Calculated properties

## hydroxylated hexagonal La2O3(0001), with 10.0 OH per nm², MoCl5 adsorbed on a full inhibitor layer of aniline (bound by aniline + OH* → C6H6N* + H2O; 3.3 per nm²), 1.20 nm² cell
rev-vdW-DF2//r²SCAN+rVV10 results
remark: not checked against measurements; the adsorbed precursor is ionized, so this holds only at about one per cell; the slab has a lower form; the surface has many forms, and lower ones may exist
molecular E_ads, negative for exothermic adsorption: -0.82 eV

## Cu(100) (clean surface), bis(ethylcyclopentadienyl)ruthenium adsorbed on a full inhibitor layer of (dimethylamino)trimethylsilane (bound by SiMe3(NMe2) → SiC5H14N* + ½ H2; 2.0 per nm²), less one molecule per cell,, surface cell area 1.01 nm²
optB88-vdW//r²SCAN+rVV10 results
remark: not checked against measurements; crowded by its periodic images
molecular E_ads, negative for exothermic adsorption: -1.19 eV

## methylated amorphous SiO2 with 2.8 Si-CH3/nm² and 1.4 OH/nm² (model of SiOCH), bis(ethylcyclopentadienyl)ruthenium adsorbed on a full inhibitor layer of (3-aminopropyl)triethoxysilane (bound by APTES + H* → SiC7H18NO2* + C2H6O; 0.7 per nm²), surface cell area 1.45 nm²
optB88-vdW//r²SCAN+rVV10 results
remark: not checked against measurements; one patch of a glass that a learned potential made; the slab may have a lower form
molecular E_ads, negative for exothermic adsorption: -1.13 eV

## Mo(110) (clean surface), WCl5 adsorbed, surface cell area 1.12 nm²
r²SCAN+rVV10 results
molecular E_ads, negative for exothermic adsorption: -6.05 eV

## Ru(0001) (clean surface), bis(cyclopentadienyl)cobalt adsorbed on a full inhibitor layer of bis(dimethylamino)dimethylsilane (bound by SiMe2(NMe2)2 → SiC6H17N2* + ½ H2; 1.9 per nm²), surface cell area 1.57 nm²
rev-vdW-DF2//r²SCAN+rVV10 results
remark: not checked against measurements
molecular E_ads, negative for exothermic adsorption: -0.64 eV

## bare TiN(100) surface, (1,3-cyclohexadiene)(p-cymene)ruthenium adsorbed on a full inhibitor layer of aniline (bound by aniline → C6H6N* + ½ H2; 4.5 per nm²), surface cell area 1.78 nm²
r²SCAN+rVV10 results
remark: not checked against measurements
molecular E_ads, negative for exothermic adsorption: -0.63 eV

## W(110) (clean surface), TaCl5 adsorbed on a full inhibitor layer of aniline (bound by aniline → C6H6N* + ½ H2; 2.7 per nm²), surface cell area 1.48 nm²
rev-vdW-DF2//r²SCAN+rVV10 results
remark: not checked against measurements
molecular E_ads, negative for exothermic adsorption: -1.05 eV

## AlN(0001), with NH2 on three in four of the top Al atoms and NH3 on the rest, carrying the product of N-H* + Ru(EtCp)(dmpd) → N-Ru(EtCp)* + Hdmpd, H2 adsorbed, 1.00 nm² cell
r²SCAN+rVV10 results
remark: not checked against measurements; the polar slab has an unscreened field; the precursor's own reaction is doubtful
molecular E_ads, negative for exothermic adsorption: -0.13 eV

## amorphous HfO2 with 6.7 OH per nm², bis(ethylbenzene)molybdenum adsorbed, 1.19 nm² cell
optB88-vdW//r²SCAN+rVV10 results
remark: not checked against measurements; crowded by its periodic images; one patch of a glass that a learned potential made
molecular E_ads, negative for exothermic adsorption: -1.52 eV

## a-Al2O3 slab with 7.2 surface OH per nm², Mo(CO)6 adsorbed on a full inhibitor layer of butyltrihydroxysilane (bound by Si(nBu)(OH)3 + OH* → SiC4H11O3* + H2O; 3.6 per nm²), surface cell area 1.11 nm²
optB88-vdW//r²SCAN+rVV10 results
remark: not checked against measurements; one patch of a glass that a learned potential made; the reference layer relaxed to a lower form; the slab has a lower form
molecular E_ads, negative for exothermic adsorption: -0.71 eV

## Si0.5Ge0.5(100):OH,H with OH on Si and H on Ge in each dimer, alternating sides along the row, tricarbonyl(trimethylenemethane)ruthenium adsorbed on a full inhibitor layer of (dimethylamino)trimethylsilane (bound by SiMe3(NMe2) + H* → SiC3H9* + C2H7N; 3.3 per nm²), surface cell area 1.22 nm²
rev-vdW-DF2//r²SCAN+rVV10 results
remark: not checked against measurements; one random arrangement of the alloy
molecular E_ads, negative for exothermic adsorption: -0.41 eV

## Rh(111) (clean surface), MoF6 adsorbed, surface cell area 0.99 nm²
RPBE//r²SCAN+rVV10 results
remark: not checked against measurements; its electronic state is in doubt; r2SCAN+rVV10's magnetism here may be an artefact
molecular E_ads, negative for exothermic adsorption: 0.04 eV

## amorphous Ta2O5 with 4.7 OH per nm² after the reaction O-H* + Mo(PhEt)2 → O-Mo(PhEt)(PhEt·H)*, H2 adsorbed, surface cell area 1.27 nm²
optB88-vdW//r²SCAN+rVV10 results
remark: not checked against measurements; includes a rearrangement of the surface; one patch of a glass that a learned potential made; the precursor's own reaction is doubtful; the slab has a lower form
molecular E_ads, negative for exothermic adsorption: -0.25 eV

## amorphous WO3 with an OH density of 4.1 nm⁻², as a model of native W oxide, tetrakis(dimethylamido)hafnium adsorbed on a full inhibitor layer of butylphosphonic acid (bound by BuPO3H2 + OH* → PC4H10O3* + H2O; 1.4 per nm²), less one molecule per cell,, surface cell area 1.46 nm²
HSE06-D3(BJ)//r²SCAN+rVV10 results
remark: not checked against measurements; one patch of a glass that a learned potential made
molecular E_ads, negative for exothermic adsorption: -1.47 eV

## hydroxylated monoclinic ZrO2(-111), with 4.5 bridging OH per nm², carrying the product of O-H* + Ru(dmpd)2 → O-Ru(dmpd)* + Hdmpd, H2 adsorbed, 1.33 nm² cell
r²SCAN+rVV10 results
remark: not checked against measurements; includes a rearrangement of the surface; the precursor's own reaction is doubtful
molecular E_ads, negative for exothermic adsorption: -0.48 eV

## Co(0001) (clean surface), dicarbonyl(cyclopentadienyl)cobalt adsorbed on a full inhibitor layer of aniline (bound by aniline → C6H6N* + ½ H2; 2.0 per nm²), surface cell area 1.47 nm²
r²SCAN+rVV10 results
remark: not checked against measurements; the inhibitors move aside, over an unknown barrier
molecular E_ads, negative for exothermic adsorption: -0.80 eV